monoclinic AlInZr4 [C2/m] by r²SCAN => density of electronic states at εF 0.57 per eV per atom
orthorhombic Rh5Sc2Te [Pbam] by r²SCAN => avg. Bader charge (Sc) 1.60 e, avg. Bader charge (Rh) -0.65 e, avg. Bader charge (Te) 0.06 e